Task: estimate the optB86b-vdW on r2SCAN geometries result for a substitutional Ir impurity at the Si site (Ir_Si) in Ni₃Si (space group #221) (chemical potentials bounded by the elemental phases or spontaneous vacancy formation, competing compounds not considered) (remark: not checked against measurements).
Answer: dissolution energy of Ir from bulk Ir (Ni-rich) 1.03 eV and dissolution energy of Ir from bulk Ir (Si-rich) 2.83 eV

Task: estimate the r2SCAN result for B in an interstitial position (Bᵢ) in Al₃Ni₂ (space group #164) (minimum-energy configuration, B_Ni plus kicked-out Ni, B coordination 8 Al + 3 Ni, off-lattice host Ni, μ_B from B₂H₆ (reactant) and H₂ (product)) (remark: not checked against measurements; the lowest interstitial has a host atom off its site, which may take a high barrier to reach; in the undisturbed crystal it would dissolve less, bind to vacancies more strongly and perhaps move faster).
Answer: energy of solution ΔE_sol (ZPE not included) 1.85 eV and dissolution energy including zero-point vibrational energy 1.46 eV

Q: What does HSE06 on r2SCAN geometries give for a single interstitial Pt atom in a-InGaZnO₄ (+3 charge state, Fermi level at the middle of the gap, averaged over supercells using the most stable site in each) (remark: not checked against measurements; a learned potential made the glass)?
A: The dissolution energy with respect to a free Pt atom is -4.66 eV.

Task: estimate the RPBE on r2SCAN geometries result for Si in an interstitial position (Siᵢ) in Ta₄N₃ (space group #139) (ordered-vacancy NaCl-type structure) (remark: not checked against measurements).
Answer: solution energy of Si relative to bulk Si 3.63 eV

Task: estimate the optB86b-vdW on r2SCAN geometries result for a substitutional Ta impurity at the Nb site (Ta_Nb) in Nb₄N₃ (space group #139) (lowest-energy inequivalent site) (remark: not checked against measurements).
Answer: dissolution energy of Ta with elemental bulk Ta and Nb as reference states 0.08 eV

Q: What does rev-vdW-DF2 on r2SCAN+rVV10 geometries give for one Ne atom in MgAl₂O₄ in the amorphous state (most stable site in a single supercell, center 2.46 Å from the nearest unperturbed host atom, shortest guest–host distance d(Ne–Al) = 2.51 Å) (remark: not checked against measurements; a learned potential made the glass)?
A: The solution energy (relative to the free gas, negative if bound) is 0.59 eV.

Q: What does r2SCAN give for a substitutional La impurity at the Ti site (La_Ti) in AlTi₂N (space group #194) (remark: not checked against measurements)?
A: The dissolution energy of La with elemental bulk La and Ti as reference states is 3.65 eV.

Q: What does r2SCAN give for Cd on Al's site in CuAl2 (space group I4/mcm) (rich limits set by the pure elements or spontaneous vacancies, ignoring other compounds) (remark: not checked against measurements)?
A: The dissolution energy of Cd from bulk Cd (Cu-rich) is 0.54 eV and the dissolution energy of Cd from bulk Cd (Al-rich) is 0.78 eV.

Task: estimate the r2SCAN result for a single interstitial Re atom in a-Ti₄₂Si₈N₅₀ (seeded in the largest open-volume sites and relaxed, site-averaged) (remark: not checked against measurements; a learned potential made the glass; the glass settled further at some sites).
Answer: solution energy referenced to bulk Re 0.99 eV

Q: What does optB86b-vdW on r2SCAN geometries give for Ge on Mo's site in MoN (space group Pnma) (rich limits set by the pure elements or spontaneous vacancies, ignoring other compounds) (remark: not checked against measurements; the perfect host can distort, which makes this less sure)?
A: The dissolution energy of Ge from bulk Ge (Mo-rich) is 3.44 eV and the dissolution energy of Ge from bulk Ge (N-rich) is 2.37 eV.

Task: estimate the RPBE on r2SCAN geometries result for a substitutional Sc impurity at the Ni site (Sc_Ni) in NiSi₂ (space group #225) (chemical potentials bounded by the elemental phases or spontaneous vacancy formation, competing compounds not considered) (remark: not checked against measurements).
Answer: dissolution energy of Sc from bulk Sc (Ni-rich) 2.89 eV and dissolution energy of Sc from bulk Sc (Si-rich) 1.95 eV

Task: estimate the RPBE on r2SCAN geometries result for a substitutional Pt impurity at the Mo site (Pt_Mo) in MoC (space group #187) (chemical potentials bounded by the elemental phases or spontaneous vacancy formation, competing compounds not considered) (remark: not checked against measurements).
Answer: dissolution energy of Pt from bulk Pt (Mo-rich) 2.75 eV and dissolution energy of Pt from bulk Pt (C-rich) 2.38 eV

Q: What does PBEsol on r2SCAN geometries give for a substitutional Ir impurity at the Ru site (Ir_Ru) in RuSi (space group #221) (chemical potentials bounded by the elemental phases or spontaneous vacancy formation, competing compounds not considered) (remark: not checked against measurements)?
A: The dissolution energy of Ir from bulk Ir (Ru-rich) is -0.01 eV and the dissolution energy of Ir from bulk Ir (Si-rich) is -0.93 eV.

Task: estimate the RPBE on r2SCAN geometries result for a substitutional Sn impurity at the N site (Sn_N) in TiN (space group #225) (chemical potentials bounded by the elemental phases or spontaneous vacancy formation, competing compounds not considered) (remark: not checked against measurements).
Answer: dissolution energy of Sn from bulk Sn (Ti-rich) 8.42 eV and dissolution energy of Sn from bulk Sn (N-rich) 10.19 eV

Q: What does RPBE on rescaled r2SCAN geometries give for the V_C–I complex in TiC (space group #225) (I with 6 Ti and 12 C neighbors, including C vacancy formation, chemical potentials from gaseous I2 for I and the pure element for C) (remark: not checked against measurements; the small cell strains the trapped impurity, raising its energy)?
A: The energy of solution ΔE_sol (ZPE not included) is 6.61 eV and the solution energy including r2SCAN zero-point energy is 6.65 eV.

Task: estimate the r2SCAN+rVV10 result for one H2 molecule in Ta₃N₅ in the amorphous state (most stable site in a single supercell, center 2.43 Å from the nearest unperturbed host atom, shortest guest–host distance d(H–N) = 2.11 Å) (remark: not checked against measurements; a learned potential made the glass; for the intact gas, which may also react with the glass).
Answer: solution energy (relative to the free gas, negative if bound) 0.21 eV and zero-point energy correction to the solution energy 0.15 eV